DFT results

(10-10) Ag<sub>5</sub>Au surface [P-62m, No. 189], film 4.3 angstroms in thickness / r2SCAN (remark: doubtful) / density of states within about 0.2 eV of the Fermi level: 0.333 states/eV per atom
Pt<sub>2</sub>YCa [P4/mmm, No. 123], neutral v<sub>Ca</sub> defect, supercell of 32 atoms / BEEF-vdW / density of states within about 0.4 eV of the Fermi level: 0.397 states/eV per atom